First-principles data

| Formula | Space group | Theory | Result |
|---|---|---|---|
| orthorhombic Zn9Rh4Ti11 | Cmmm | r2SCAN | mean Ti Bader volume 11.5 Å³; mean Rh Bader volume 20.5 Å³; mean Zn Bader volume 18.1 Å³ |
| triclinic AgMnSe2O8 | P-1 | r2SCAN | elastic constant C44 22.7 GPa; elastic constant C55 24.0 GPa; elastic constant C66 24.9 GPa; elastic constant C14 6.8 GPa; elastic constant C15 4.4 GPa; elastic constant C16 7.1 GPa |
| monoclinic Tb4N2Se3 | C2/m | r2SCAN | elastic constant C46 -8.6 GPa |
| tetragonal SnMg2ScC | P4/mmm | r2SCAN | volume-normalized absorption cross section of a small nanosphere in water (400–700 nm) 20 μm²/μm³; volume-normalized absorption cross section of a small nanosphere in water (700–1350 nm) 8.1 μm²/μm³ |
| rhombohedral PtZnBa3O6 | R-3c | r2SCAN | mean Ba Bader volume 22.6 Å³; mean Zn Bader volume 10.9 Å³; mean Pt Bader volume 12.2 Å³; mean O Bader volume 13.2 Å³ |
| orthorhombic V4Y3DyO16 | C222 | r2SCAN | electron DOS mass mde 1.2 m0; effective density of states for electrons at T = 300 K 3.3e+19 cm⁻³; energy offset of the second conduction band from the first 0.35 eV; effective mass of holes 4.2 m0; hole DOS effective mass 6.1 m0; Nv at 300 K 3.7e+20 cm⁻³ |
| trigonal Sr10As6O24S | P-3 | HSE06 | theoretical min. direct gap 4.18 eV; theoretical band gap in the presence of spin-orbit coupling 4.17 eV |
| orthorhombic Ga2Au2Ca5 | Cmce | r2SCAN | Re εr at 633 nm wavelength -7.4; imaginary permittivity ε″ at 633 nm 15 |